tetragonal Fe6Co(110) [I4/mmm], 7.9 Å film by MACE-MPA-0 (machine-learned potential) => surface energy 2.44 J m⁻²
orthorhombic MnPt3Cu(010) [Cmcm], 9.2 Å film by r²SCAN+rVV10 (remark: not the ground state) => density of states within about 0.2 eV of the Fermi energy 0.885 states/eV per atom, spin polarization ratio near the Fermi energy 24.20 %, maximum spin magnetic moment on a single atom 3.998 Bohr magnetons
monoclinic SrAgO2 [C2/m] by r2SCAN => lattice parameter along the a axis 7.234 angstrom, b-axis length 9.502 angstrom, c 3.587 angstrom
hexagonal Na2TaVSe4 [P-6m2] by PBEsol+DMFT => max. long-lived d moment (PM state) 0.616 Bohr magnetons, largest unscreened (instantaneous) d-shell local moment 2.045 Bohr magnetons
Cu2MnGeSe4 [I-42m], neutral Se-on-Ge antisite, 32-atom cell, from the pure elements by optPBE-vdW (remark: doubtful: it includes the strain energy of another functional's geometry) => formation energy E_f 1.88 eV
tetragonal RuRh4Al5(110) [P4/mmm], 4.2 Å film by BEEF-vdW (remark: doubtful: it includes the strain energy of another functional's geometry) => surface energy 2.17 J m⁻²
rhombohedral Ba3Y4O9 [R3], La at the Ba position (La_Ba) (site 3 of 3), 11.1% La by PBEsol => net spin magnetic moment per cell 1 Bohr magnetons, maximum spin magnetic moment on a single atom 0.059 Bohr magnetons
rhombohedral NiAl6 [R-3] by mTASK => calculated band gap E_g 0.00 eV